DFT results

Within PBEsol on r2SCAN+rVV10 geometries, an MFM capacitor at V = 0 (film: Pca21 Hf0.5Zr0.5O2 (001), both electrodes: TiN (111) with Ti termination) (8 cation planes thick, ordered alloy, rock-salt TiN strained to fit the film, abrupt single-domain model, polarization counted from cubic fluorite, with 1/2 O added for each outermost cation at its top interface, polarized away from the top interface) (remark: not checked against measurements; the film became distorted at an interface; the reference film became distorted at an interface; includes any change in the interface's reconstruction) is found to have a formation energy of the O-rich interface from the stoichiometric one, referenced to O2 at 0 K without correction of -5.35 eV per O added.
Within RPBE on r2SCAN+rVV10 geometries, a shorted metal-ferroelectric-metal structure of Pca2_1 Hf0.5Zr0.5O2(111) with Ru(0001) as top and bottom electrodes (6 cation planes thick, ordered alloy, hcp Ru strained to fit the film, abrupt single-domain model, polarization counted from cubic fluorite, with 1 O added for each outermost cation at its top interface, polarized away from the top interface) (remark: not checked against measurements; includes any change in the interface's reconstruction) is found to have a formation energy of the O-rich interface from the stoichiometric one, referenced to O2 at 0 K without correction of -1.81 eV per O added.